DFT results

Formula  Space group  Case  Method  Remark  Result  expt.
AlPSeTe₃  P1, triclinic  -  SevenNet-l3i5 (machine-learned potential)  -  VRH shear modulus G 7.23 GPa; Young's modulus (Voigt–Reuss–Hill average) 18.49 GPa; VRH Poisson's ratio 0.278; longitudinal wave velocity of the polycrystalline aggregate 2.280 km/s; transverse sound velocity v_t of the polycrystalline aggregate 1.264 km/s; Debye temperature from elastic wave velocities 132.4 K  -
CoInSb  F4̄3m, cubic  -  DFT (PBEsol)  -  lowest ω_opt(Γ) (< 0 if imaginary) 144.0 1/cm; λ_ep 0.355; electron mean free path λ (300 K) 7.309 nm  -
AgGaO₈Se₂  C2/m, monoclinic  -  MACE-MPA-0 (machine-learned potential)  without LO-TO splitting  highest optical phonon frequency at Γ 843 1/cm  -
F₂Rb  I4/mmm, tetragonal  -  DFT (r2SCAN)  without LO-TO splitting  highest optical phonon frequency at Γ 418 1/cm  -
Ca2O2BrCl  C2/m  -  DFT (LDA)  -  volume per atom 19 Å^3/atom  -
K₂PdS₂  Immm, orthorhombic  -  DFT (PBEsol)  -  volume per atom 23 Å^3/atom  -
Cd3HgBi4As4  P3m1  -  MACE-MPA-0 (machine-learned potential)  -  volume per atom 29 Å^3/atom  -
GeNTi₂  P6₃/mmc, hexagonal  -  RPA@r2SCAN  -  formation energy per atom -1.2 eV atom⁻¹  -
MgY2Ag  P4mm  -  DFT (PBEsol)  -  volume per atom 25 Å^3/atom  -
In₂Se₄Zn  R3m, rhombohedral  fixed ZnIn₂S₄ cell  TASK  -  calculated bandgap 1.1 eV  unstrained In2Se4Zn (phase not stated): band gap 1.82 eV (one of three discrepant reported values)
Zn2SSe  P3m1  +0.75% uniaxial strain along [0001]  DFT (PBEsol)  -  strain-induced change in total energy 0.259 meV/atom; uniaxial stress (tension positive) 0.870 GPa  -
O₄VY  Cmcm, orthorhombic  -  DFT (PBEsol)  -  E − E(I41/amd) 94.08 meV/atom  -
PtRuW₂  P4/mmm, tetragonal  -  PET-MAD-S 1.6 (machine-learned potential)  -  elastic constant C44 155.5 GPa; VRH Poisson's ratio 0.282; longitudinal wave velocity of the polycrystalline aggregate 5.192 km/s; transverse sound velocity v_t of the polycrystalline aggregate 2.859 km/s; Debye temperature from elastic wave velocities 385.1 K  -
AlAs₆Ga₂In₃  P4̄m2, tetragonal  -  PET-OMat-S (machine-learned potential)  -  volume per atom 27 Å^3/atom  -
AgCa₆Pt  Amm2, orthorhombic  -  rev-vdW-DF2  -  lowest ω_opt(Γ) (< 0 if imaginary) 54.45 1/cm  -
Li₅Pd  P6̄2m, hexagonal  -  hybrid DFT (HSE06)  -  incompressibility 26 GPa  -